compound	symmetry	case	expt.	method	remark	result
PbP	C2/m, monoclinic	-	-	rVV10	-	atomic volume 27.3 Å3/atom
Mg₃Al₂O₆	R3m, rhombohedral	-	-	r2SCAN+D3(BJ)-ATM	-	conduction-band effective mass 0.37 m0
MoSe2	P42/mnm	-	-	TM	-	DOS near EF (about ±0.2 eV) 0.621 states/eV per atom
BaCa4Cd	P4/mmm	-1.5% biaxial strain in the (001) plane	-	DFT (r2SCAN)	-	lattice parameter a 3.929 Å; length of lattice vector c 15.84 Å; crystal density 2.786 g/cm^3; mean NN distance 3.622 Å; minimum first-shell distance around Cd 3.316 Å; longest Cd bond length in the first coordination shell 3.316 Å
Mn2PtPd	P4/mmm	-	-	hybrid DFT (HSE06)	not the ground state	DOS near EF (about ±0.2 eV) 0.300 states/eV per atom; spin polarization ratio near the Fermi energy -19.47 %; arithmetic mean of the Voigt and Reuss shear moduli 52.63 GPa; Young's modulus (Voigt–Reuss–Hill average) 140.0 GPa; elastic tensor component C11 215.6 GPa; elastic tensor component C12 77.13 GPa
ordered HgBr₁.₅I₀.₅	Cm, monoclinic	at a pressure of 0.5 GPa	-	rVV10	without LO-TO splitting	ω_max(Γ) 204 cm^-1
Cs₂Ag₂HfSe₃S	P1, triclinic	-	-	DFT (r2SCAN)	-	static k value 8.2
ZrInAl₂	P4/mmm, tetragonal	-	-	DFT (PBEsol)	doubtful	average Fermi velocity 6.155 10⁵ m/s
Hf₂NbGa	P4/mmm, tetragonal	-	-	rSCAN	-	DOS near EF (about ±0.2 eV) 0.934 states/eV per atom; average Fermi velocity 3.880 10⁵ m/s
CsZnBiBr₆	P312, trigonal	-	-	DFT (r2SCAN)	doubtful: two programs disagree under PBEsol	hole eff. mass (directional harmonic avg.) 5.612 m0
MgGa₂S₃Se	P1, triclinic	same cell size and shape as CdGa₂S₃Se	-	hybrid DFT (HSE06)	-	calculated direct band gap 3.434 eV
CuInSiS₄	I4̄, tetragonal	biaxially strained by -0.5% in the (001) plane	-	DFT (PBEsol)	-	atomic volume 21.1 Å3/atom
MgTl2Se4	R-3m	-	-	HSE06+D3(BJ)	-	calculated band-gap energy 0.70 eV
Al₃GaP₂As₂	Amm2, orthorhombic	ε_[100] = +0.8%, uniaxial	-	r2SCAN-L	-	atomic volume 21.6 Å3/atom
CH4	I-43m	at 1.5 GPa	-	vdW-DF3-opt2	doubtful: the pseudopotential, basis or grid may have caused an error	frequency of the lowest Γ-point optical mode (negative values denote imaginary frequencies) 231.7 cm^-1
NaInGeO4	I-4	-	-	SevenNet-l3i5+D3(BJ) (machine-learned potential)	-	ΔEf -1.65 eV per atom
YScAg₂	P4/mmm, tetragonal	-	-	DFT (LDA)	-	atomic volume 20.4 Å3/atom
YClBr2	C2/m	+1.5% biaxial strain in the (001) plane	-	DD-r2SCANH	-	calculated band-gap energy 7.10 eV
MnPd₂O₆	P3̄1m, trigonal	-	-	MGGAC	-	calculated band-gap energy 1.46 eV
CoNi₂In₂	P3m1, trigonal	-	-	PBEsol+DMFT	-	calculated band-gap energy 0.00 eV
ZrAgIn2	P4/mmm	-	-	DFT (r2SCAN)	-	intrinsic resistivity at 300 K 14.8 micro-ohm cm
Zr₂VB₄	Immm, orthorhombic	biaxially strained by +2.4% in the (001) plane	-	optB88-vdW	-	atomic volume 11.4 Å3/atom
PtNi	R3̄m, rhombohedral	same cell size and shape as CuNi	unstrained Pt0.5Ni0.5 (alloy, disordered fcc, Fm-3m): band gap 0 eV (a metal, no gap)	r2SCAN+rVV10	-	calculated band-gap energy 0.00 eV
Rh₂In₂Sn	P3̄m1, trigonal	biaxially strained by -1.5% in the (0001) plane	-	HSEsol	-	frequency of the lowest Γ-point optical mode (negative values denote imaginary frequencies) 126.8 cm^-1